First-principles data

Crystal & Symmetry & Functional & Mean distance from K to its 14 nearest neighbours [Å] & Mean distance from Cs to its 14 nearest neighbours [Å] \\
\hline
CsKLi$_2$TiSe$_4$ & P2 & hybrid DFT (HSE06) & 3.883 & 3.936 \\